DFT results

Task: estimate the ωB97M-V//PBE0-D3(BJ) result for the gas-phase reaction Nb(NtBu)(NEt2)3 → Nb(NtBu)(NHEt)(NEt2)2 + C2H4 (remark: not checked against measurements).
Answer: activation enthalpy at 298 K (one step) 268.6 kJ/mol, Gibbs energy of activation at 298 K and 1 bar (one step) 270 kJ/mol, Gibbs energy of activation at 500 K and 1 bar (one step) 270 kJ/mol and Gibbs energy of activation at 700 K and 1 bar (one step) 270 kJ/mol

Q: What does RPBE//r²SCAN+rVV10 give for the reaction HI(g) → I(surface) + 1/2 H2(g) on initially bare NiSi(010) surface (Pnma, shortest axis b) at an adsorbed I coverage of 7.1 nm⁻² (cell area 1.13 nm²) (remark: not checked against measurements; a rebuilt layer, which a real surface needn't reach; the starting surface has a lower form)?
A: The mean reaction energy (from zero up to this coverage) is -0.84 eV.

Task: estimate the r²SCAN with semicore states result for an O atom (bonded to 1 In and 3 Zn at 1.94 to 2.12 Å) in low-density a-InGaZnO4 (ρ = 5.53 g/cm³) (melt-quench model no. 7, without defects) (remark: such values missed their lab check; a learned potential made the glass).
Answer: quadrupole coupling C_Q of ¹⁷O 3.30 MHz

Q: What does r²SCAN with half a core hole give for an O atom (neighbours Ga at 1.95 Å (which has 3 O), In at 2.23 Å (6 O), In at 2.23 Å (6 O), In at 2.37 Å (6 O); 2.6 Å from the defect) at an O vacancy (charge 0; the missing O was bonded to 1 In and 2 Ga; nearest metals Ga at 1.7 Å, Ga at 1.7 Å, In at 2.5 Å, In at 2.9 Å and Ga at 3.2 Å) in amorphous In-Ga oxide (In:Ga = 1:1) (1 eV broadening, energy scale calibrated to ZnO's measured peak) (remark: such values missed their lab check; a learned potential made the glass)?
A: The onset of the O K-edge absorption (where the cross-section reaches 0.25 Mb) is 531.55 eV, the centroid of the O K-edge absorption (over 528 to 548 eV) is 538.01 eV, the peak energy of the O K-edge absorption (1st of 2 peaks) is 533.1 eV and the peak energy of the O K-edge absorption (2nd of 2 peaks) is 538.7 eV.

Q: What does r2SCAN give for an O atom (bonded to 3 In and 1 Zn; 2.97 Å from the defect) at an O vacancy holding one H (charge +1; as H on metal; the missing O was bonded to 3 In and 1 Zn; nearest metals Zn at 1.8 Å, In at 2.1 Å, In at 2.5 Å, In at 2.6 Å and Zn at 3.6 Å) in a-In–Ga–Zn–O with cation ratio In:Ga:Zn = 3:1:2 (remark: such values missed their lab check; a learned potential made the glass)?
A: The quadrupole coupling C_Q of ¹⁷O is 1.69 MHz and the field-gradient asymmetry η is 0.78.

Q: What does r2SCAN give for Al,Y-codoped polar orthorhombic (Pca2_1) HfO2 with Al on 6.25% and Y on 6.25% of the cation sites and compensating vacancies on 3.12% of the O sites (zero stress, single Hf28Al2Y2O62 SQS, homogeneous polarization switching via Pbcm, O ions crossing the cation planes) (remark: the same calculation in r2SCAN+rVV10 missed its lab check; the polar phase is strongly distorted; real films switch at far lower fields)?
A: The intrinsic coercive field from the path's steepest slope (forward) is 16.4 MV/cm and the intrinsic coercive field from the path's steepest slope (backward) is 15.2 MV/cm.

Task: estimate the transition-state theory on rev-vdW-DF2//r²SCAN+rVV10 result for the reaction O-H* + HfCl4 → O-HfCl3* + HCl at a full inhibitor layer of dichlorodimethylsilane (bound by SiMe2Cl2 + H* → SiC2H6Cl* + HCl; 2.8 per nm²) on a-SiO2 with a surface OH coverage of 4.1 per nm² (1.45 nm² surface unit cell, gas-phase pressure of 10 Pa) (remark: not checked against measurements; one patch of a glass that a learned potential made; the slab has a lower form; with estimated vibrations).
Answer: log10 of the net rate per site in s⁻¹, ignoring competing reactions (150 °C) -4.5, log10 of the net rate per site in s⁻¹, ignoring competing reactions (250 °C) -3.8 and log10 of the net rate per site in s⁻¹, ignoring competing reactions (350 °C) -3.3

Q: What does PBEsol (partly with r²SCAN force constants) + T-matrix and Boltzmann transport give for Y on Si's site in 4H-SiC (P63mc) (4H polytype, quasi-cubic (k) Si site, charge -1, no free-carrier scattering, 1e20 defects/cm³) (remark: the same calculation in r2SCAN missed its lab check on dopants that give free carriers; the defect's scattering is probably a little low; from a small supercell, whose images affect the defect strongly)?
A: The mean phonon-defect scattering rate from the force-constant change alone (2 THz) is 0.60 ns⁻¹, the mean phonon-defect scattering rate from the force-constant change alone (3 THz) is 4.1 ns⁻¹, the mean phonon-defect scattering rate from the force-constant change alone (4 THz) is 25 ns⁻¹, the mean phonon-defect scattering rate from the force-constant change alone (6 THz) is 290 ns⁻¹, the mean phonon-defect scattering rate from the force-constant change alone (8 THz) is 110 ns⁻¹ and the mean phonon-defect scattering rate from the force-constant change alone (12 THz) is 46 ns⁻¹.

Task: estimate the harmonic transition-state theory on RPBE//rev-vdW-DF2 result for Al(CH3)3* + TiBr4* → Al(CH3)3Br* + TiBr3* on Al3Ti(110) (Al termination) (remark: the program warned about an electronic state).
Answer: log10 of the forward rate constant in s⁻¹ (200 °C, per site at unit coverages) 1.3, log10 of the forward rate constant in s⁻¹ (300 °C, per site at unit coverages) 3.4, log10 of the forward rate constant in s⁻¹ (400 °C, per site at unit coverages) 4.8 and log10 of the backward rate constant in s⁻¹ (300 °C, per site at unit coverages) 2.3

Task: estimate the ωB97M-V/SMD//B3LYP-D4 result for the reaction [B(OH)F2–F]⁻(aq) + H2O (B–F bond scission) (3 further explicit waters, in pure water, dissociative path) (remark: this method missed its lab check; the change with temperature is unreliable; rough, as its top isn't a saddle).
Answer: Gibbs energy barrier at 80 °C (largest rise from the reactants or any minimum reached first) 98.3 kJ/mol, log10 of the Eyring rate per bond in s⁻¹ (80 °C, in pure water) -1.7, Gibbs energy barrier at 160 °C (largest rise from the reactants or any minimum reached first) 108.9 kJ/mol and log10 of the Eyring rate per bond in s⁻¹ (160 °C, in pure water) -0.2

Task: estimate the r²SCAN+rVV10 result for β-Si3N4(10-10) with 3.0 HF/nm² adsorbed on the bare surface (cell area 1.32 nm²) (remark: a rebuilt layer, which a real surface needn't reach).
Answer: mean Bader charge before the modification (surface N bonded to 1 H of the added atoms) -2.28 e, mean Bader charge after the modification (surface N bonded to 1 H of the added atoms) -2.03 e, mean length of the intact back bonds to Si before the modification (surface N bonded to 1 H of the added atoms) 1.614 Å and mean length of the intact back bonds to Si after the modification (surface N bonded to 1 H of the added atoms) 1.698 Å

Q: What does RPBE on r²SCAN geometries give for aluminum at the nitrogen position in Nb2N (P-31m) (lowest-energy inequivalent site, rich limits bounded by the elemental phases or spontaneous vacancy formation, competing compounds not considered) (remark: not checked against measurements)?
A: The solution energy (Nb-rich, Al from bulk Al) is 3.43 eV and the solution energy (N-rich, Al from bulk Al) is 5.87 eV.